Computed values

[r2SCAN] cadmium orthosilicate (space group Fd-3m, cubic) (remark: doubtful: it includes the strain energy of another functional's geometry): formation energy per atom = -1.97 eV/atom
[LDA] Si2CN4 (space group Aea2, orthorhombic) (remark: doubtful: it includes the strain energy of another functional's geometry): formation energy per atom = -0.99 eV/atom
[AM05] Cd3ZnSe4 (space group Amm2): formation energy per atom = -0.53 eV/atom
[PBE+D3(BJ)] ordered PtS0.5SeTe0.5 (space group P3m1, trigonal): formation energy per atom = -0.37 eV/atom